DFT results

crystal, system, functional, remark, "log10 ν for the lowest-barrier F move to another site, ν in s⁻¹, q = -1, at 100 °C", "log10 ν for the lowest-barrier F move to another site, ν in s⁻¹, q = -1, at 250 °C", "log10 ν for the lowest-barrier F move to another site, ν in s⁻¹, q = -1, at 400 °C"
interstitial fluorine in amorphous indium gallium oxide (In:Ga = 2:1), mean across sites, HISS + transition-state theory with r2SCAN prefactors, "a learned potential made the glass; not checked against measurements; a lower hop is often missed; one hop doesn't show how mobile it is; leaves out hops that are too fast for the theory, which lowers the mean", -2.1, 2.2, 4.5